{"compound": "amorphous Ga-Zn oxide (Ga:Zn = 5:1)", "system": "Zn atom (neighbours O at 1.89, 1.90 and 1.92 Å; H at 1.64 and 1.96 Å; nearest metal Zn at 2.90 Å; 1.64 Å from the defect) at an O vacancy holding two H (charge +1; as two H on metals; the missing O was bonded to 2 Ga and 2 Zn; nearest metals Ga at 2.0 Å, Zn at 2.0 Å, Zn at 2.3 Å, Ga at 2.4 Å and Ga at 3.3 Å)", "method": "r²SCAN", "remark": "a learned potential made the glass; the isotropic part lacks core polarization; this form is never the stable one in HSE06", "isotropic ⁶⁷Zn hyperfine coupling [MHz]": -79.0, "principal ⁶⁷Zn hyperfine value (smallest in size) [MHz]": -57.0, "principal ⁶⁷Zn hyperfine value (middle in size) [MHz]": -76.0, "principal ⁶⁷Zn hyperfine value (largest in size) [MHz]": -104}
{"compound": "In-Zn-O in the amorphous phase (In:Zn at. ratio 1:2)", "system": "Zn atom (neighbours O at 1.91, 1.92 and 1.95 Å; nearest metal In at 2.84 Å; 1.73 Å from the defect) at an O vacancy (charge +1; the missing O was bonded to 2 In and 1 Zn; nearest metals Zn at 1.7 Å, In at 1.8 Å, In at 2.3 Å, In at 3.3 Å and Zn at 3.6 Å)", "method": "r²SCAN", "remark": "not checked against measurements; a learned potential made the glass; the isotropic part lacks core polarization; this form is never the stable one in HSE06", "isotropic ⁶⁷Zn hyperfine coupling [MHz]": 120, "principal ⁶⁷Zn hyperfine value (smallest in size) [MHz]": 109, "principal ⁶⁷Zn hyperfine value (middle in size) [MHz]": 113, "principal ⁶⁷Zn hyperfine value (largest in size) [MHz]": 140}
{"compound": "a-InGaZnO (In:Ga:Zn = 1:3:6)", "system": "Zn atom (neighbours O at 1.94, 1.98, 2.09, 2.18 and 2.27 Å; nearest metal Ga at 2.94 Å; 7.83 Å from the defect) at an O vacancy holding one H (charge 0; as H on metal; the missing O was bonded to 1 Ga and 3 Zn; nearest metals Ga at 1.8 Å, Zn at 1.9 Å, Zn at 2.2 Å, Zn at 2.7 Å and Zn at 3.3 Å)", "method": "HSE06 on r²SCAN geometries", "remark": "not checked against measurements; a learned potential made the glass; the isotropic part lacks core polarization; this form is never the stable one in HSE06", "isotropic ⁶⁷Zn hyperfine coupling [MHz]": 7.1, "principal ⁶⁷Zn hyperfine value (smallest in size) [MHz]": 6.7, "principal ⁶⁷Zn hyperfine value (middle in size) [MHz]": 6.8, "principal ⁶⁷Zn hyperfine value (largest in size) [MHz]": 7.6}
{"compound": "a-InGaZnO (In:Ga:Zn = 1:2:1)", "system": "Zn atom (neighbours O at 1.89, 1.99 and 2.01 Å; nearest metal Ga at 2.91 Å; 1.77 Å from the defect) at an O vacancy (charge +1; the missing O was bonded to 2 Ga and 1 Zn; nearest metals Zn at 1.8 Å, Ga at 1.9 Å, Ga at 2.3 Å, Ga at 2.9 Å and Ga at 3.6 Å)", "method": "HSE06 on r²SCAN geometries", "remark": "not checked against measurements; a learned potential made the glass; the isotropic part lacks core polarization; this form is never the stable one in HSE06", "isotropic ⁶⁷Zn hyperfine coupling [MHz]": 121, "principal ⁶⁷Zn hyperfine value (smallest in size) [MHz]": 111, "principal ⁶⁷Zn hyperfine value (middle in size) [MHz]": 115, "principal ⁶⁷Zn hyperfine value (largest in size) [MHz]": 138}
{"compound": "amorphous InGaZnO₄ with a low mass density of 5.53 g cm⁻³", "system": "Zn atom (neighbours O at 2.01, 2.06, 2.11, 2.16 and 2.28 Å; nearest metal Zn at 2.91 Å; 5.28 Å from the defect) at an O vacancy holding one H (charge 0; as H on metal; the missing O was bonded to 1 In, 1 Ga and 2 Zn; nearest metals Ga at 1.9 Å, Zn at 2.0 Å, In at 2.2 Å, Zn at 2.7 Å and Ga at 3.5 Å)", "method": "r²SCAN", "remark": "not checked against measurements; a learned potential made the glass; it may ionize in a larger cell; the isotropic part lacks core polarization; this form is never the stable one in HSE06", "isotropic ⁶⁷Zn hyperfine coupling [MHz]": 28.7, "principal ⁶⁷Zn hyperfine value (smallest in size) [MHz]": 27.7, "principal ⁶⁷Zn hyperfine value (middle in size) [MHz]": 28.2, "principal ⁶⁷Zn hyperfine value (largest in size) [MHz]": 30.3}
{"compound": "a-InGaZnO (In:Ga:Zn = 1:1:4)", "system": "Zn atom (neighbours O at 1.97, 1.98, 1.99 and 2.01 Å; nearest metal Ga at 2.83 Å; 5.25 Å from the defect) at an O vacancy holding one H (charge 0; as H on metal; the missing O was bonded to 4 Zn; nearest metals Zn at 1.5 Å, Zn at 2.3 Å, Zn at 2.9 Å, Zn at 3.1 Å and Zn at 3.2 Å)", "method": "HSE06 on r²SCAN geometries", "remark": "not checked against measurements; a learned potential made the glass; it may ionize in a larger cell; the isotropic part lacks core polarization; this form is never the stable one in HSE06", "isotropic ⁶⁷Zn hyperfine coupling [MHz]": 27.1, "principal ⁶⁷Zn hyperfine value (smallest in size) [MHz]": 26.5, "principal ⁶⁷Zn hyperfine value (middle in size) [MHz]": 26.5, "principal ⁶⁷Zn hyperfine value (largest in size) [MHz]": 28.4}
{"compound": "In-Zn-O in the amorphous phase (In:Zn at. ratio 1:3)", "system": "Zn atom (neighbours O at 1.90, 1.91 and 1.99 Å; H at 1.70 Å; nearest metal Zn at 2.78 Å; 1.7 Å from the defect) at an O vacancy holding two H (charge +1; as two H on metals; the missing O was bonded to 2 In and 2 Zn; nearest metals Zn at 1.8 Å, Zn at 2.4 Å, In at 2.5 Å, In at 2.6 Å and Zn at 2.7 Å)", "method": "r²SCAN", "remark": "a learned potential made the glass; the structure isn't a minimum in HSE06; the isotropic part lacks core polarization; this form is never the stable one in HSE06", "isotropic ⁶⁷Zn hyperfine coupling [MHz]": -58.3, "principal ⁶⁷Zn hyperfine value (smallest in size) [MHz]": -47.7, "principal ⁶⁷Zn hyperfine value (middle in size) [MHz]": -52.1, "principal ⁶⁷Zn hyperfine value (largest in size) [MHz]": -75.2}
{"compound": "amorphous In-Zn oxide (In:Zn = 1:5)", "system": "Zn atom (neighbours O at 1.96, 2.02, 2.07 and 2.29 Å; H at 1.72 Å; nearest metal Zn at 2.75 Å; 1.72 Å from the defect) at an O vacancy holding two H (charge +1; as two H on metals; the missing O was bonded to 4 Zn; nearest metals Zn at 1.8 Å, Zn at 1.9 Å, Zn at 2.3 Å, Zn at 2.4 Å and Zn at 3.1 Å)", "method": "HSE06 on r²SCAN geometries", "remark": "a learned potential made the glass; the structure isn't a minimum in HSE06; the isotropic part lacks core polarization; this form is never the stable one in HSE06", "isotropic ⁶⁷Zn hyperfine coupling [MHz]": -56.7, "principal ⁶⁷Zn hyperfine value (smallest in size) [MHz]": -44.6, "principal ⁶⁷Zn hyperfine value (middle in size) [MHz]": -53.1, "principal ⁶⁷Zn hyperfine value (largest in size) [MHz]": -72.5}
{"compound": "a-InGaZnO (In:Ga:Zn = 5:1:6)", "system": "Zn atom (neighbours O at 1.88, 1.93, 1.98 and 2.07 Å; nearest metal Zn at 2.74 Å; 4.34 Å from the defect) at interstitial H (charge 0; as H on metal; nearest metals Zn at 1.7 Å, Zn at 2.0 Å, Zn at 2.5 Å, In at 2.6 Å and Zn at 3.0 Å)", "method": "HSE06 on r²SCAN geometries", "remark": "a learned potential made the glass; the structure isn't a minimum in HSE06; the isotropic part lacks core polarization; this form is never the stable one in HSE06", "isotropic ⁶⁷Zn hyperfine coupling [MHz]": -11.5, "principal ⁶⁷Zn hyperfine value (smallest in size) [MHz]": -7.1, "principal ⁶⁷Zn hyperfine value (middle in size) [MHz]": -12.8, "principal ⁶⁷Zn hyperfine value (largest in size) [MHz]": -14.5}
{"compound": "a-InGaZnO (In:Ga:Zn = 2:1:1)", "system": "Zn atom (neighbours O at 1.92, 1.94, 1.96 and 2.12 Å; H at 1.73 Å; nearest metal In at 2.93 Å; 1.73 Å from the defect) at interstitial H (charge 0; as H on metal; nearest metals Zn at 1.7 Å, In at 2.5 Å, Ga at 2.6 Å, In at 2.7 Å and In at 2.7 Å)", "method": "HSE06 on r²SCAN geometries", "remark": "a learned potential made the glass; the isotropic part lacks core polarization; this form is never the stable one in HSE06", "isotropic ⁶⁷Zn hyperfine coupling [MHz]": -70.7, "principal ⁶⁷Zn hyperfine value (smallest in size) [MHz]": -56.5, "principal ⁶⁷Zn hyperfine value (middle in size) [MHz]": -64.7, "principal ⁶⁷Zn hyperfine value (largest in size) [MHz]": -90.8}
{"compound": "In-Zn-O in the amorphous phase (In:Zn at. ratio 1:1)", "system": "Zn atom (neighbours O at 1.93, 1.96 and 1.97 Å; nearest metal In at 3.07 Å; 1.89 Å from the defect) at an O vacancy (charge +1; the missing O was bonded to 2 In and 3 Zn; nearest metals Zn at 1.9 Å, In at 2.2 Å, Zn at 2.4 Å, Zn at 2.6 Å and In at 2.6 Å)", "method": "HSE06 on r²SCAN geometries", "remark": "not checked against measurements; a learned potential made the glass; it may ionize in a larger cell; the isotropic part lacks core polarization; this form is never the stable one in HSE06", "isotropic ⁶⁷Zn hyperfine coupling [MHz]": 131, "principal ⁶⁷Zn hyperfine value (smallest in size) [MHz]": 121, "principal ⁶⁷Zn hyperfine value (middle in size) [MHz]": 125, "principal ⁶⁷Zn hyperfine value (largest in size) [MHz]": 147}
{"compound": "a-InGaZnO (In:Ga:Zn = 1:1:2)", "system": "Zn atom (neighbours O at 1.96, 1.98, 1.99 and 2.07 Å; nearest metal In at 2.98 Å; 2.23 Å from the defect) at an O vacancy (charge +1; the missing O was bonded to 1 Ga and 3 Zn; nearest metals Ga at 1.8 Å, Zn at 2.1 Å, Zn at 2.2 Å, Zn at 2.2 Å and In at 2.9 Å)", "method": "HSE06 on r²SCAN geometries", "remark": "not checked against measurements; a learned potential made the glass; it may ionize in a larger cell; the isotropic part lacks core polarization; this form is never the stable one in HSE06", "isotropic ⁶⁷Zn hyperfine coupling [MHz]": 21.8, "principal ⁶⁷Zn hyperfine value (smallest in size) [MHz]": 19.1, "principal ⁶⁷Zn hyperfine value (middle in size) [MHz]": 20.7, "principal ⁶⁷Zn hyperfine value (largest in size) [MHz]": 25.6}
{"compound": "Ga-Zn-O in the amorphous phase (Ga:Zn at. ratio 1:5)", "system": "Zn atom (neighbours O at 1.95, 1.95 and 1.98 Å; nearest metal Zn at 2.65 Å; 1.37 Å from the defect) with the most spin in its sphere at an O vacancy (charge +1; the missing O was bonded to 1 Ga and 3 Zn; nearest metals Zn at 1.4 Å, Zn at 2.1 Å, Zn at 2.2 Å, Ga at 2.3 Å and Zn at 3.4 Å)", "method": "r²SCAN", "remark": "not checked against measurements; a learned potential made the glass; the isotropic part lacks core polarization; this form is never the stable one in HSE06", "isotropic ⁶⁷Zn hyperfine coupling [MHz]": 304, "principal ⁶⁷Zn hyperfine value (smallest in size) [MHz]": 290, "principal ⁶⁷Zn hyperfine value (middle in size) [MHz]": 294, "principal ⁶⁷Zn hyperfine value (largest in size) [MHz]": 327}
{"compound": "Ga-Zn-O in the amorphous phase (Ga:Zn at. ratio 1:2)", "system": "Zn atom (neighbours O at 1.93, 1.95, 1.98 and 2.16 Å; H at 1.85 Å; nearest metal Zn at 2.77 Å; 1.85 Å from the defect) at interstitial H (charge 0; as H on metal; nearest metals Zn at 1.9 Å, Zn at 1.9 Å, Zn at 2.8 Å, Ga at 2.9 Å and Ga at 3.4 Å)", "method": "LAK on r²SCAN geometries", "remark": "a learned potential made the glass; the structure isn't a minimum in HSE06; the isotropic part lacks core polarization; this form is never the stable one in HSE06", "isotropic ⁶⁷Zn hyperfine coupling [MHz]": -49.2, "principal ⁶⁷Zn hyperfine value (smallest in size) [MHz]": -35.8, "principal ⁶⁷Zn hyperfine value (middle in size) [MHz]": -48.5, "principal ⁶⁷Zn hyperfine value (largest in size) [MHz]": -63.2}
{"compound": "amorphous In-Ga-Zn oxide (In:Ga:Zn = 2:1:2)", "system": "Zn atom (neighbours O at 1.98, 2.01, 2.06 and 2.11 Å; nearest metal In at 2.97 Å; 2.02 Å from the defect) at an O vacancy (charge +1; the missing O was bonded to 2 Ga and 1 Zn; nearest metals Ga at 1.7 Å, Zn at 2.0 Å, Ga at 2.3 Å, Zn at 3.0 Å and In at 3.1 Å)", "method": "HSE06 on r²SCAN geometries", "remark": "not checked against measurements; a learned potential made the glass; it may ionize in a larger cell; the isotropic part lacks core polarization; this form is never the stable one in HSE06", "isotropic ⁶⁷Zn hyperfine coupling [MHz]": 28.0, "principal ⁶⁷Zn hyperfine value (smallest in size) [MHz]": 24.1, "principal ⁶⁷Zn hyperfine value (middle in size) [MHz]": 25.4, "principal ⁶⁷Zn hyperfine value (largest in size) [MHz]": 34.5}
{"compound": "amorphous In-Ga-Zn oxide (In:Ga:Zn = 3:1:2)", "system": "Zn atom (neighbours O at 1.95, 1.96 and 1.96 Å; nearest metal Ga at 2.89 Å; 1.72 Å from the defect) at an O vacancy holding one H (charge 0; as H on metal; the missing O was bonded to 3 In and 1 Ga; nearest metals Zn at 1.7 Å, Ga at 1.8 Å, In at 2.5 Å, Zn at 2.9 Å and Zn at 3.5 Å)", "method": "r²SCAN", "remark": "not checked against measurements; a learned potential made the glass; the isotropic part lacks core polarization; this form is never the stable one in HSE06", "isotropic ⁶⁷Zn hyperfine coupling [MHz]": 159, "principal ⁶⁷Zn hyperfine value (smallest in size) [MHz]": 151, "principal ⁶⁷Zn hyperfine value (middle in size) [MHz]": 151, "principal ⁶⁷Zn hyperfine value (largest in size) [MHz]": 176}